{"formula": "Si(100)-(2×1) slab fully I-capped at the dimers, one I per dimer atom", "case": "etch step (*Si)2(*SiI)SiI + I(g) → Si-I-Si, with the radical bridging the two atoms whose bond has parted (I• breaking the Si-Si back bond), 1.18 nm² supercell", "xc": "r²SCAN+rVV10", "remark": "includes the strain of a crowded layer; without the halogen atom's spin-orbit coupling", "ΔZPE_ads (before reaction) [eV]": 0.01}
{"formula": "bare monoclinic ZrO2(-111)", "case": "reaction GaMe3 → GaMe2* + Me* (dissociative adsorption), 1.33 nm² cell", "xc": "r²SCAN+rVV10", "ΔZPE of adsorption prior to reaction [eV]": 0.02, "zero-point correction to the overall reaction energy from separated reactants to product [eV]": -0.01}
{"formula": "fluorinated alpha-Al2O3(0001), 10.2 F/nm²", "case": "ligand transfer F* + BCl3 → Cl* + BFCl2, which hands Cl to a top Al atom (originally bonded to 2 O and 2 F; already with 1 Cl in place of as many F), 1.37 nm² supercell", "xc": "r²SCAN+rVV10", "remark": "the starting surface has a lower form", "ΔZPE_ads (before reaction) [eV]": 0.02, "difference in zero-point vibrational energy between the separated products and the separated reactants [eV]": 0.01}